First-principles data

| compound | system | method | remark | result |
|---|---|---|---|---|
| the reaction Ir(C2H4)2(Cp)* → Ir(C2H4)(Cp)* + C2H4* on Ir(211) precovered with 7.7 CO per nm² | 1.82 nm² cell | rev-vdW-DF2 | this method missed its lab check on clean surfaces' barriers | activation barrier from the adsorbed reactant 0.06 eV |
| SiH3N(CH3)2(a) → N(CH3)2(a) + SiH3(a) on Si-terminated Mo3Si(110) with 3.7 adsorbed PF3 per nm² | in-plane cell area 1.35 nm² | optB88-vdW//rev-vdW-DF2 | the same calculation in rev-vdW-DF2 missed its lab check on clean surfaces' barriers; the layer rearranges into a higher form than its reference, and a lower one may exist | activation barrier from the adsorbed reactant 1.29 eV |
| HCOOH* → HCOO* + H* on Ru(0001) at a DMPD precoverage of 1.3 nm⁻² | 1.59 nm² cell, dmpd: 2,4-dimethylpentadienyl | rev-vdW-DF2 | this method missed its lab check on clean surfaces' barriers | activation barrier from the adsorbed reactant 0.15 eV; reverse activation barrier from the separately adsorbed products 1.31 eV |
| decomposition step of surface-bound cyclic C(CHCH3)CH(O)CHCHCH to cyclic C(CHCH2)CH(O)CHCHCH plus adsorbed H on Rh(100) | - | r2SCAN+rVV10//rev-vdW-DF2 | the same calculation in rev-vdW-DF2 missed its lab check | activation barrier from the adsorbed reactant 0.28 eV |
| SiH2I2* → SiH2I* + I* on Br-precovered, Si-terminated NbSi2(10-12) (6.5 Br/nm²) | in-plane cell area 1.53 nm² | RPBE//rev-vdW-DF2 | the surface itself rearranges; the layer rearranges into a higher form than its reference, and a lower one may exist; the barrier may be too low, as DFT didn't follow the whole path; the reactant is unbound in this method, so this means little | activation barrier from the adsorbed reactant 2.53 eV |
| reaction Ru(tmm)(CO)3* → Ru(tmm)(CO)2* + CO* on Al-terminated RuAl(100) precovered with 1.9 tmm per nm² | 1.61 nm² cell, tmm: trimethylenemethane | optB88-vdW//rev-vdW-DF2 | the same calculation in rev-vdW-DF2 missed its lab check on clean surfaces' barriers | activation barrier from the adsorbed reactant 0.31 eV; energy of the transition state relative to the gas-phase reactant -1.38 eV |
| SiH3CH3* → CH3* + SiH3* step on Si-terminated tetragonal-phase MoSi2(112) at an Br pre-coverage of 6.5 nm⁻² | in-plane cell area 1.24 nm² | rev-vdW-DF2 | this method missed its lab check on clean surfaces' barriers; the surface itself rearranges; the layer has a lower arrangement that the search missed; the layer rearranges into a higher form than its reference, and a lower one may exist | activation barrier from the adsorbed reactant 2.37 eV |
| Si2Cl6(ads) → 2 SiCl3(ads) on TaSi2(10-12) (Si-terminated) with a preadsorbed I coverage of 5.2 nm⁻² | in-plane cell area 1.53 nm² | r2SCAN+rVV10//rev-vdW-DF2 | the same calculation in rev-vdW-DF2 missed its lab check on clean surfaces' barriers; only an estimate, as no saddle converged | activation barrier from the adsorbed reactant 2.58 eV; energy of the transition state relative to the gas-phase reactant 1.98 eV |
| (CH3)2NNH2* → CH3N(CH2)NH2* + H* on Mo(110) precovered with 3.6 PF3/nm² | in-plane cell area 1.12 nm² | r2SCAN+rVV10//rev-vdW-DF2 | the same calculation in rev-vdW-DF2 missed its lab check on clean surfaces' barriers | activation barrier from the adsorbed reactant 0.66 eV; energy of the transition state less that on the clean surface, both relative to the gas -0.28 eV |
| SiCl4* → SiCl3* + Cl* on the Ni-terminated (100) surface of δ-Ni2Si (b < a < c setting) with 2.9 PF3/nm² preadsorbed | in-plane cell area 1.05 nm² | rev-vdW-DF2 | this method missed its lab check on clean surfaces' barriers; the layer rearranges into a higher form than its reference, and a lower one may exist; the saddle is mainly another motion than the bond's breaking | activation barrier from the adsorbed reactant 0.49 eV; reverse activation barrier from the separately adsorbed products 1.71 eV |
| surface reaction SiH3CH3* → SiH2CH3* + H* on the (110) face of CsCl-type RuSi with mixed Ru–Si termination and 3.1 preadsorbed PF3 per nm² | in-plane cell area 0.97 nm² | optB88-vdW//rev-vdW-DF2 | the same calculation in rev-vdW-DF2 missed its lab check on clean surfaces' barriers; it may split as it lands | activation barrier from the adsorbed reactant 0.28 eV |
| the reaction acac* → CH3C(O)CHC(CH2)O* + H* on Al/Cu-terminated θ-CuAl2(101) | acac: acetylacetonate | rev-vdW-DF2 | this method missed its lab check | activation barrier from the adsorbed reactant 1.04 eV |